First-principles data

1. N,N'-diisopropylformamidine adsorbed on bare Cu(111), coverage 0.67 per nm², intact: r2SCAN+rVV10 shortest adsorbate–surface N–Cu distance 2.01 Å, largest change in C-N bond length on adsorption 0.034 Å, largest change in N-H bond length on adsorption 0.019 Å